DFT results

Formula; Symmetry; Functional; Remark; Hole mass (harmonic mean over directions) [m_e]
Y2HfTiO7; Cm; PBEsol; -; 1.526
SiO2; C2, no. 5; PBEsol; doubtful; 4.645